compound & symmetry & functional & CIELAB lightness L* & a* (CIELAB colour) & CIE 1976 b* coordinate & colour coordinate C* (CIELAB) \\
\hline
PtAuZn & P2/m & r2SCAN meta-GGA & 82 & 1 & 5 & 5 \\
Mg5PdAl & P4/mmm & r2SCAN meta-GGA & 89 & 0.00 & -2 & 2 \\
ZnGaAl2 & P6_3/mmc & r2SCAN meta-GGA & 96 & 0.00 & 0.00 & 0.00 \\
Ca4Ag2Au & R-3m & r2SCAN meta-GGA & 84 & 3 & 20 & 20 \\
SrAgZn3 & Cmcm & r2SCAN meta-GGA & 89 & 0.00 & 2 & 2 \\
Ca2Zn4AlSi3 & P-4m2 & r2SCAN meta-GGA & 76 & 0.00 & -6 & 6 \\
Ca8Rh2Sn & C2/m & r2SCAN meta-GGA & 76 & 2 & 7 & 7 \\
WMoCr4 & F-43m & r2SCAN meta-GGA & 83 & 0.00 & 1 & 1 \\
PdPtAu2 & R3m & r2SCAN meta-GGA & 84 & 0.00 & 5 & 5 \\
YScS & Pmmn & r2SCAN meta-GGA & 74 & 1 & 6 & 6 \\
LaY2Mg3Ir3 & Amm2 & r2SCAN meta-GGA & 79 & 0.00 & 0.00 & 0.00 \\
Ti4SbAsN2 & P-6m2 & r2SCAN meta-GGA & 78 & 1 & 4 & 4 \\
CoRuGa2 & P4/mmm & r2SCAN meta-GGA & 74 & 2 & 5 & 5 \\
LaMgIn & Imma & r2SCAN meta-GGA & 83 & 0.00 & 7 & 7 \\
Ca2LaNi2 & C2/c & r2SCAN meta-GGA & 77 & 1 & 1 & 2 \\
VMoN2 & P63/mmc & r2SCAN meta-GGA & 73 & 0.00 & 4 & 4 \\
La3Co2(CN)2N & I4/mmm & r2SCAN meta-GGA & 67 & 1 & 0.00 & 1 \\
SrCaAuSi3 & Fmmm & r2SCAN meta-GGA & 71 & -2 & -4 & 5 \\
Pd4PtZn5 & P4/mmm & r2SCAN meta-GGA & 80 & 1 & 7 & 7 \\
Pt2CuGe & P4/mmm & r2SCAN meta-GGA & 76 & 2 & -4 & 5 \\
CoNi3 & I4/mmm & r2SCAN meta-GGA & 86 & 0.00 & 0.00 & 0.00 \\
Ga2SnBi & P2_1/m & r2SCAN+rVV10 & 94 & 0.00 & 4 & 4 \\
Ba2CuSb3 & Fmmm & r2SCAN+rVV10 & 73 & 1 & 0.00 & 1 \\
PdAu8Al6 & R-3 & r2SCAN meta-GGA & 87 & -1 & 1 & 2 \\
Pd7AuGa2 & I4/mmm & r2SCAN meta-GGA & 79 & 0.00 & 4 & 4 \\
MgZr2C & R-3m & r2SCAN meta-GGA & 78 & -4 & 10 & 11 \\
CaAg7Ga5 & Imm2 & r2SCAN meta-GGA & 89 & -1 & 3 & 4 \\
La2PdPt3Sn4 & P-4m2 & r2SCAN meta-GGA & 76 & -3 & 15 & 15 \\
La3Mg3Ni2 & C2/m & r2SCAN meta-GGA & 80 & -1 & 5 & 5 \\
Ta2BP & P6_3/mmc & r2SCAN meta-GGA & 74 & 2 & 1 & 3 \\
HfPt9Al2 & P4/mmm & r2SCAN meta-GGA & 82 & -1 & -2 & 2 \\
Y2Ni3RhGa4 & P-4m2 & r2SCAN meta-GGA & 80 & 2 & 5 & 5 \\